Computed values

Compound & Symmetry & System & Theory & Remark & Result \\
\hline
bixbyite In$_2$O$_3$ & - & H$_{\mathrm{i}}$-O$_{\mathrm{i}}$ complex, spin state with total moment 1 μB for defect charge 0 and 0 μB for defect charge -1 & HSE06 & one charge is never the lowest (negative U) & mass-weighted atomic displacement between the relaxed 0 and -1 charge states 3.99 amu^½ Å; maximum ionic displacement between the 0 and -1 charge states 0.20 Å \\
β-Si$_3$N$_4$ & - & O$_{\mathrm{N}}$-V$_{\mathrm{N}}$ complex, on N bonded to 3 Si at 1.73 Å on average and N bonded to 3 Si at 1.74 Å on average, magnetization 0 μB per cell at charge 0 and 1 μB per cell at charge -1, not the lowest-energy form at charge 0 & HSE06 & - & mass-weighted atomic displacement between the relaxed 0 and -1 charge states 2.98 amu^½ Å; maximum ionic displacement between the 0 and -1 charge states 0.47 Å \\
MgO & Fm-3m & Cd on Mg's site, net spin 1 μB at charge +1 and 0 μB at charge 0 & HISS & - & mass-weighted atomic displacement between the relaxed +1 and 0 charge states 1.03 amu^½ Å; maximum ionic displacement between the +1 and 0 charge states 0.09 Å \\
diamond cubic Si & Fd-3m & B on Si's site next to Ga on Si's site, net spin 0 μB at charge 0 and 1 μB at charge -1 & HSE06 & the spin is unsure & mass-weighted atomic displacement between the relaxed 0 and -1 charge states 4.04 amu^½ Å; maximum ionic displacement between the 0 and -1 charge states 0.45 Å \\